Simulation summary

Crystal & Symmetry & Method & θ$_{D}$ from elastic constants [K] \\
\hline
Cs$_{2}$HfCl$_{4}$Br$_{2}$ & C2/m & PBEsol & 114.6 \\
SrIn2N2 & P63/mmc & PBEsol & 384.7 \\
ZrPtNi$_{3}$Pd & R3m & SevenNet-l3i5 (machine-learned potential) & 302.2 \\
Hf$_{2}$NbGa & P4/mmm & PBEsol & 255.8 \\
VRu$_{4}$Ge$_{3}$ & I4/mmm & PBEsol & 423.2 \\
Y2Se3S & P1 & SevenNet-0+D3(BJ) (machine-learned potential) & 223.1 \\
Y$_{3}$Ag$_{2}$Ga & C2/m & r²SCAN & 252.5 \\
AgPSe & Pnma & PET-OMat-S (machine-learned potential) & 185.7 \\
Pd4AuSn & C2/m & PBEsol & 257.9 \\
In$_{3}$Al$_{2}$P$_{3}$Sb$_{2}$ & Cm & PET-MAD-S 1.6 (machine-learned potential) & 285.9 \\
Mg$_{2}$ZnV$_{2}$O$_{8}$ & C2/m & HSE06 & 592.9 \\
BeAg2SiTe4 & I-4 & PBEsol & 210.5 \\
Ca$_{2}$CdPAs & Cmc2$_{1}$ & r²SCAN & 323.7 \\
Nb$_{5}$TiC$_{6}$ & C2/m & PBEsol & 797.4 \\
CrCo$_{2}$ & Cmcm & PBEsol & 630.9 \\
Cu$_{3}$Al & Immm & PBEsol & 363.0 \\
LaCeCuO$_{4}$ & Cmcm & MACE-MPA-0 (machine-learned potential) & 394.7 \\
Cd2Sn2P3As & C2 & r²SCAN & 275.4 \\
Si$_{2}$SO$_{3}$ & C2 & r²SCAN & 478.1 \\
BaPdZnAl & R3m & PBEsol & 213.3 \\
CaNi$_{2}$In$_{2}$ & P$\bar{1}$ & PBEsol & 250.3 \\
Au$_{2}$Ag$_{3}$ & C2/m & PBEsol & 203.7 \\
LaYAgAl & P4mm & PBEsol & 240.3 \\
Sr2GaSiN & P21/m & PET-OMat-S (machine-learned potential) & 327.6 \\
HfZrTi$_{2}$As$_{2}$ & Cmcm & r²SCAN & 393.0 \\
Pd$_{4}$Au$_{3}$In$_{2}$ & C2/m & r²SCAN & 209.6 \\
TiRu$_{4}$Si$_{2}$Ge & Pmmm & PBEsol & 485.1 \\
CsSrTeF & P4/nmm & r²SCAN & 123.5 \\
Ni$_{5}$As & C2/m & PBEsol & 390.0 \\
CdZr$_{3}$ & Fmmm & r²SCAN & 295.5 \\
Hf2ZrNi & P4/mmm & PBEsol & 276.5 \\
MgNi5Te6 & P-31m & PBEsol & 244.8 \\